DFT results

GGA-PBEsol run on Au2Y2Zn (space group Cmmm) finished: formation energy = -0.67 eV/atom
GGA-PBEsol run on Sr2Co3Ge (space group R-3m) finished: formation energy = 0.13 eV/atom
RPA@r²SCAN run on Ag2AuIn (space group I4/mmm) finished: formation energy = -0.12 eV/atom
DFT-LDA run on Ga5AlSb6 (space group R3) (remark: doubtful: it includes the strain energy of another functional's geometry) finished: formation energy = -0.14 eV/atom
GGA-PBEsol run on Pb2CdSSe2 (space group Imm2) finished: formation energy = -0.51 eV/atom
GGA-PBEsol run on Mg4NbO5 (space group I4/m) finished: formation energy = -2.30 eV/atom
MACE-MPA-0 (machine-learned potential) run on K2RbSe4Ta (space group I-42m) finished: formation energy = -1.11 eV/atom
DFT-LDA run on Ti3Al3Si2C4 (space group P-3m1) (remark: doubtful: it includes the strain energy of another functional's geometry) finished: formation energy = -0.36 eV/atom